Task: estimate the PET-OMat-S (machine-learned potential) result for InCrS₃ (Cmc2₁) (remark: doubtful: it includes the strain energy of another functional's geometry).
Answer: formation energy from the elements -0.57 eV per atom

Task: estimate the OFR2 result for alpha-lithium iridate (remark: doubtful: it includes the strain energy of another functional's geometry).
Answer: formation energy from the elements -1.47 eV per atom